Simulation summary

- NiFeSe4 (space group P21/c): r2SCAN meta-GGA hull distance 20 meV per atom, cohesive energy 3.54 eV atom⁻¹, crystal density 6.95 g/cm3
- Pr2Ti2O5S2 (space group I4/mmm): r2SCAN shifted to the HSE06 gap n_⊥c (λ = 589 nm) 2.51, refractive index along the c axis at 589 nm 2.52
- Cu1 Ir4 La2 Sb3 (space group P-4m2, no. 115): r2SCAN meta-GGA (remark: metallic, and in good metals electrons carry most of the heat) B/G 2.98, compressional wave velocity 4.27 km/s, transverse sound velocity 2.05 km/s, mean acoustic wave velocity 2.31 km/s, T_Debye 250 K, κ_min 0.62 W/m-K
- Rb2 S1 Se2 Si1 (space group C2/m, no. 12): r2SCAN+rVV10 energy separation ΔE to the next valence band 0.00 eV
- Ca4BiSbN (space group I4mm): r2SCAN+rVV10 antimony 5p occupation number per atom 4.8, band center ε_5p − E_F of occupied Sb states -1.03 eV, nitrogen 2p occupation number per atom 4.8, band center ε_2p − E_F of occupied N states -1.22 eV
- Ba1 S8 Ti4 (space group R-3m, no. 166): HSE06 hybrid DFT computed energy gap for one spin direction 1.31 eV
- C10H8I2N2Pd (space group C2/c, no. 15): r2SCAN+rVV10 mean Bader atomic volume of nitrogen 11.8 Å³, mean Bader atomic volume of hydrogen 6.3 Å³, mean Bader atomic volume of palladium 19.2 Å³, mean Bader atomic volume of carbon 10.2 Å³, mean Bader atomic volume of iodine 46.7 Å³
- Ag6 Ge2 O7 (space group P21, no. 4): r2SCAN meta-GGA B/G 4.70, compressional wave velocity 3.55 km/s, transverse sound velocity 1.45 km/s, mean acoustic wave velocity 1.64 km/s, T_Debye 200 K, κ_min 0.60 W/m-K
- Cd2 Cl7 Cs1 Na2 (space group I4/mmm, no. 139): r2SCAN+rVV10 mean net atomic charge of Cs from Bader analysis 0.89 e, mean net atomic charge of Na from Bader analysis 0.87 e, mean net atomic charge of Cd from Bader analysis 1.24 e, mean net atomic charge of Cl from Bader analysis -0.73 e
- Al1 C2 Hf4 O1 (space group P-6m2, no. 187): r2SCAN meta-GGA shear modulus of elasticity 117 GPa, modulus of elasticity in tension 287 GPa, ν 0.22, crystal density 11.3 g/cm3, hydrostatic bulk modulus 174 GPa, elastic anisotropy (universal index) 0.16
- Cs3 H8 Hg2 Na1 (space group P-3m1, no. 164): r2SCAN shifted to the HSE06 gap n_⊥c (λ = 589 nm) 1.91, refractive index along the c axis at 589 nm 1.90
- Ag1 Ga3 Sc4 (space group P4/mmm, no. 123): r2SCAN meta-GGA mean net atomic charge of Sc from Bader analysis 1.44 e, mean net atomic charge of Ag from Bader analysis -1.34 e, mean net atomic charge of Ga from Bader analysis -1.47 e
- Hf1 O8 Se2 (space group P-3m1, no. 164): HSE06 hybrid DFT computed bandgap 5.90 eV
- Ag1 Au1 Ba4 I2 (space group P2/m, no. 10): r2SCAN+rVV10 imaginary part of the interband dielectric function at 0.5 eV 48, imaginary part of the interband dielectric function at 0.75 eV 27, imaginary part of the interband dielectric function at 1 eV 12, imaginary part of the interband dielectric function at 1.25 eV 3.5, imaginary part of the interband dielectric function at 1.5 eV 3.9, imaginary part of the interband dielectric function at 2 eV 4.2
- Na1 Ni2 Np1 O6 (space group R3, no. 146): HSE06 hybrid DFT computed direct band gap 2.48 eV, computed band gap with SOC 2.27 eV
- K2 O1 Se2 Ti1 (space group C2/m, no. 12): r2SCAN+rVV10 principal EFG component V_zz at the Ti site 4.71 ×10²¹ V/m², η of the EFG at Ti 0.89, magnitude of the Ti quadrupole coupling constant 28.1 MHz, maximum titanium nuclear quadrupole resonance (NQR) frequency 5.52 MHz, principal EFG component V_zz at the O site -0.90 ×10²¹ V/m², η of the EFG at O 0.77